Calculated properties

PBE run on Ti₂CN (space group Pmmn), (001) surface plane, 12.0 Å film (remark: doubtful: it includes the strain energy of another functional's geometry) finished: surface energy per unit area = 3.74 J m⁻²
PET-MAD-S 1.6 (machine-learned potential) run on ordered ZnS₀.₅Se₀.₅ (space group R3m), (11-20) surface plane, 5.8 Å film finished: surface energy per unit area = 0.51 J m⁻²
RPBE run on Na3As-type Na₃Sb, (0001) surface plane, 14.2 Å film (remark: doubtful: it includes the strain energy of another functional's geometry) finished: surface energy per unit area = 0.22 J m⁻²
PET-MAD-S 1.6+D3(BJ) (machine-learned potential) run on zinc blende GaAs (space group F-43m), (110) surface plane, 22.0 Å film finished: surface energy per unit area = 0.82 J m⁻²; vs experiment: surface energy = 0.87 J/m² ((110) face, fracture energy, fracture experiments)
PBEsol run on B₂NP (space group P3m1), (11-20) surface plane, 8.6 Å film finished: surface energy per unit area = 0.06 J m⁻²
PBE run on CuNiAl (space group I4mm), (100) surface plane, 4.4 Å film finished: surface energy per unit area = 1.89 J m⁻²
r2SCAN+D3(BJ)-ATM run on Li₂MgZrO₄ (space group I-4m2), (100) surface plane, 10.5 Å film finished: surface energy per unit area = 1.21 J m⁻²
PBE run on Hf₄AgIn (space group C2/m), (100) surface plane, 17.5 Å film finished: surface energy per unit area = 2.64 J m⁻²